When a freestanding 0.77 nm thick membrane with (010) surface orientation, made of RhSi (No. 62) (number of atomic layers N = 5) is calculated with r2SCAN (remark: magnetic here, unlike the bulk, perhaps spuriously), the relaxed interlayer spacing d_1,2 (layers numbered from the top) is 1.373 angstrom, the relaxed interlayer spacing d_2,3 (layers numbered from the top) is 1.582 angstrom and the relaxed interlayer spacing d_3,4 (layers numbered from the top) is 1.582 angstrom. We ran r2SCAN on a freestanding 1.13 nm thick membrane with (110) surface orientation, made of ZrN (No. 225) (number of atomic layers N = 7) (remark: magnetic here, unlike the bulk, perhaps spuriously) and found that its relaxed interlayer spacing d_1,2 (layers numbered from the top) is 1.457 angstrom, its relaxed interlayer spacing d_2,3 (layers numbered from the top) is 1.683 angstrom and its relaxed interlayer spacing d_3,4 (layers numbered from the top) is 1.624 angstrom. When a freestanding 1.82 nm thick membrane with (111) surface orientation, made of Nb (No. 229) (number of atomic layers N = 19) is calculated with r2SCAN (remark: magnetic here, unlike the bulk, perhaps spuriously), the relaxed interlayer spacing d_1,2 (layers numbered from the top) is 0.709 angstrom, the relaxed interlayer spacing d_2,3 (layers numbered from the top) is 0.819 angstrom and the relaxed interlayer spacing d_3,4 (layers numbered from the top) is 1.074 angstrom. When a freestanding 2.91 nm thick membrane with (10-10) surface orientation, made of Cu2Al3 (No. 164) (25 atomic planes thick, aluminum outermost on each side) is calculated with r2SCAN, the relaxed interlayer spacing d_1,2 (layers numbered from the top) is 1.194 angstrom, the relaxed interlayer spacing d_2,3 (layers numbered from the top) is 1.215 angstrom and the relaxed interlayer spacing d_3,4 (layers numbered from the top) is 1.210 angstrom. When a freestanding 0.56 nm thick membrane with (100) surface orientation, made of PdSi (No. 62) (8-atomic-layer slab, Si-terminated on both sides, unrelaxed spacing of 0.97 Å to the subsurface Pd layer) is calculated with r2SCAN, the relaxed interlayer spacing d_1,2 (layers numbered from the top) is 0.887 angstrom, the signed vertical separation of layers 2 and 3 from the top after relaxation (negative: layers swapped) is -0.088 angstrom and the relaxed interlayer spacing d_3,4 (layers numbered from the top) is 1.044 angstrom. When a free-standing 1.13 nm thick (101) film of Al3Ti (I4/mmm) (D022 structure, 13 atomic layers, both faces Al-terminated and cut 0.87 Å above the next Al layer) is calculated with r2SCAN, the relaxed interlayer spacing d_1,2 (layers numbered from the top) is 0.717 angstrom, the relaxed interlayer spacing d_2,3 (layers numbered from the top) is 0.845 angstrom and the relaxed interlayer spacing d_3,4 (layers numbered from the top) is 0.945 angstrom. We ran r2SCAN on a freestanding 0.79 nm thick membrane with (10-10) surface orientation, made of NbSi2 (No. 180) (11 atomic layers, symmetric Si termination, as-cut d_12 = 0.66 Å to the subsurface Si layer) and found that its relaxed interlayer spacing d_1,2 (layers numbered from the top) is 0.432 angstrom, its relaxed interlayer spacing d_2,3 (layers numbered from the top) is 0.679 angstrom and its relaxed interlayer spacing d_3,4 (layers numbered from the top) is 0.729 angstrom. We ran PBEsol on a free-standing 1.13 nm thick (111) film of Pt (Fm-3m) (5 atomic layers, with 7.5 F atoms/nm² adsorbed in an ordered layer on the top face) and found that its relaxed interlayer spacing d_1,2 (layers numbered from the top) is 2.253 angstrom, its relaxed interlayer spacing d_2,3 (layers numbered from the top) is 2.240 angstrom and its relaxed interlayer spacing d_3,4 (layers numbered from the top) is 2.244 angstrom. When a freestanding 1.09 nm thick membrane with (0001) surface orientation, made of TaSi2 (No. 180) (number of atomic layers N = 5) is calculated with r2SCAN, the relaxed interlayer spacing d_1,2 (layers numbered from the top) is 2.213 angstrom, the relaxed interlayer spacing d_2,3 (layers numbered from the top) is 2.200 angstrom and the relaxed interlayer spacing d_3,4 (layers numbered from the top) is 2.200 angstrom. When a freestanding 0.44 nm thick membrane with (10-10) surface orientation, made of Pd2Al3 (No. 164) (4 atomic planes thick, aluminum outermost on each side) is calculated with r2SCAN, the relaxed interlayer spacing d_1,2 (layers numbered from the top) is 1.121 angstrom, the relaxed interlayer spacing d_2,3 (layers numbered from the top) is 1.250 angstrom and the relaxed interlayer spacing d_3,4 (layers numbered from the top) is 1.121 angstrom.